First-principles data

Within r2SCAN+U, BaFeTaO$_{5}$ [R$\bar{3}$m] is found to have an energy of formation of -2.8 eV/atom. MgTiN2 [R-3m] was studied in DFT (r2SCAN), where its shear modulus equals 170.2 GPa and its Young's modulus equals 405 GPa.